{"formula": "AsH3 on the bare copper (100) surface", "case": "coverage 0.99 per nm², intact", "xc": "rev-vdW-DF2", "d_min(As_ads-Cu_surf) [angstrom]": 2.41}